Formula, System, Theory, Remark, per-cell infrared absorption intensity summed over x and y in the surface plane [km/mol]
Q³ α-cristobalite SiO2(101) surface (4.9 SiOH nm⁻²), "band of the antisymmetric O-H stretch of hydrogen-bonded OH2 bonded to La (one mode per cell) at the reacting site before the step La-O-H* + HfCl4 → La-O-HfCl3* + HCl (earlier: LaCp3 binds at O-H and loses Cp as CpH, then H2O replaces the grafted group's Cp with OH, releasing CpH (twice)), 1.6 nm² supercell", DFT-PBEsol, "not checked against measurements; other bonds also changed, which the equation doesn't show; rough, from few k-points", 760